Calculated properties

According to GGA-PBEsol, O substituting for C (site 1 of 2) in Hf5C3N2 (C2/m) (1 in 9) has an average DOS within approximately ±0.4 eV of the Fermi level of 0.226 states/eV per atom.
According to r2SCAN meta-GGA, the (001) surface of rutile VO2 (P42/mnm) (7.1 Å film) (remark: doubtful: it includes the strain energy of another functional's geometry) has a specific surface energy of 1.62 J/m².